DFT results

Al at a Σ = 13 (320)[001] symmetric tilt GB in face-centred cubic Cu, solute replacing Cu at 2.7 Å from the GB plane, coverage of 1 atom per 0.69 nm²; r2SCAN meta-GGA (remark: this method missed its lab check); solute segregation energy, referenced to a substitutional site in bulk Cu (negative values favour segregation) -0.02 eV